r²SCAN predicts that Ba2RhO3F (P4/nmm) has a Vzz(Rh) of 12.9 ×10²¹ V/m², a rhodium electric field gradient (EFG) asymmetry parameter of 0.00, a Vzz(F) of 1.41 ×10²¹ V/m² and a fluorine electric field gradient (EFG) asymmetry parameter of 0.00. r²SCAN gives YScCF2 (P3m1) a Vzz(Y) of 3.08 ×10²¹ V/m², an yttrium electric field gradient (EFG) asymmetry parameter of 0.00, a Vzz(Sc) of 1.68 ×10²¹ V/m², a scandium electric field gradient (EFG) asymmetry parameter of 0.00, an absolute value of eQV_zz/h at the scandium nucleus of 8.96 MHz and a max. NQR freq. (Sc) of 1.92 MHz. r²SCAN gives SrLa2Ni2 (P4/mbm) a Vzz(Sr) of 3.87 ×10²¹ V/m², a strontium electric field gradient (EFG) asymmetry parameter of 0.00, an absolute value of eQV_zz/h at the strontium nucleus of 28.6 MHz, a max. NQR freq. (Sr) of 4.76 MHz, a Vzz(La) of 9.77 ×10²¹ V/m² and a lanthanum electric field gradient (EFG) asymmetry parameter of 0.00. r²SCAN predicts that Mg4ZnGa5 (P4/mmm) has a Vzz(Zn) of -1.90 ×10²¹ V/m², a zinc electric field gradient (EFG) asymmetry parameter of 0.00, an absolute value of eQV_zz/h at the zinc nucleus of 5.61 MHz and a max. NQR freq. (Zn) of 1.68 MHz. r2SCAN+U predicts that Ag3Cu2F7 (I4/mmm) has a Vzz(Cu) of 29.0 ×10²¹ V/m², a copper electric field gradient (EFG) asymmetry parameter of 0.00, an absolute value of eQV_zz/h at the copper nucleus of 154 MHz and a max. NQR freq. (Cu) of 77.2 MHz. r²SCAN predicts that Hf2Fe2Ir2ZnAl (P-4m2) has a Vzz(Fe) of -7.22 ×10²¹ V/m², an iron electric field gradient (EFG) asymmetry parameter of 0.07, a Vzz(Zn) of 0.63 ×10²¹ V/m², a zinc electric field gradient (EFG) asymmetry parameter of 0.00, an absolute value of eQV_zz/h at the zinc nucleus of 1.85 MHz and a max. NQR freq. (Zn) of 0.554 MHz. r²SCAN predicts that RbAu(IO3)4 (C2) has a Vzz(Rb) of -2.78 ×10²¹ V/m², a rubidium electric field gradient (EFG) asymmetry parameter of 0.65, an absolute value of eQV_zz/h at the rubidium nucleus of 8.98 MHz and a max. NQR freq. (Rb) of 4.79 MHz. r²SCAN predicts that Ba2ScTiS6 (R-3m) has a Vzz(Ti) of -0.85 ×10²¹ V/m², a titanium electric field gradient (EFG) asymmetry parameter of 0.00, an absolute value of eQV_zz/h at the titanium nucleus of 5.06 MHz and a max. NQR freq. (Ti) of 1.08 MHz. r²SCAN gives Y2MgNi4Sn3 (P-4m2) a Vzz(Y) of 2.14 ×10²¹ V/m², an yttrium electric field gradient (EFG) asymmetry parameter of 0.70, a Vzz(Mg) of 0.22 ×10²¹ V/m², a magnesium electric field gradient (EFG) asymmetry parameter of 0.00, an absolute value of eQV_zz/h at the magnesium nucleus of 1.04 MHz and a max. NQR freq. (Mg) of 0.313 MHz. r²SCAN gives La3FeGa3Ge2 (P-62m) a Vzz(Ga) of -8.51 ×10²¹ V/m², a gallium electric field gradient (EFG) asymmetry parameter of 0.09, an absolute value of eQV_zz/h at the gallium nucleus of 35.2 MHz, a max. NQR freq. (Ga) of 17.6 MHz, a Vzz(Ge) of -13.5 ×10²¹ V/m² and a germanium electric field gradient (EFG) asymmetry parameter of 0.09. r²SCAN gives Sc5Rh6Ga (Immm) a Vzz(Ga) of -0.61 ×10²¹ V/m², a gallium electric field gradient (EFG) asymmetry parameter of 0.54, an absolute value of eQV_zz/h at the gallium nucleus of 2.50 MHz and a max. NQR freq. (Ga) of 1.31 MHz. r²SCAN predicts that Gd2CoGe2 (C2/m) has a Vzz(Co) of 4.44 ×10²¹ V/m², a cobalt electric field gradient (EFG) asymmetry parameter of 0.95, an absolute value of eQV_zz/h at the cobalt nucleus of 45.1 MHz and a max. NQR freq. (Co) of 8.72 MHz. r²SCAN predicts that BaTb2ZnO5 (Pnma) has a Vzz(Ba) of 11.6 ×10²¹ V/m², a barium electric field gradient (EFG) asymmetry parameter of 0.00, an absolute value of eQV_zz/h at the barium nucleus of 66.0 MHz, a max. NQR freq. (Ba) of 33.0 MHz, a Vzz(Zn) of 4.32 ×10²¹ V/m² and a zinc electric field gradient (EFG) asymmetry parameter of 0.12. r2SCAN+U gives AgPuF6 (P-31c) a Vzz(Ag) of -3.00 ×10²¹ V/m², a silver electric field gradient (EFG) asymmetry parameter of 0.00, a Vzz(F) of 9.09 ×10²¹ V/m² and a fluorine electric field gradient (EFG) asymmetry parameter of 0.12. r²SCAN predicts that TaV2Mo (P4/mmm) has a Vzz(Ta) of -0.32 ×10²¹ V/m², a tantalum electric field gradient (EFG) asymmetry parameter of 0.00, an absolute value of eQV_zz/h at the tantalum nucleus of 24.2 MHz, a max. NQR freq. (Ta) of 5.18 MHz, a Vzz(V) of 0.42 ×10²¹ V/m² and a vanadium electric field gradient (EFG) asymmetry parameter of 0.00. r²SCAN gives ScMgAg4 (C2/m) a Vzz(Sc) of -1.46 ×10²¹ V/m², a scandium electric field gradient (EFG) asymmetry parameter of 1, an absolute value of eQV_zz/h at the scandium nucleus of 7.77 MHz, a max. NQR freq. (Sc) of 1.49 MHz, a Vzz(Mg) of -0.59 ×10²¹ V/m² and a magnesium electric field gradient (EFG) asymmetry parameter of 0.04.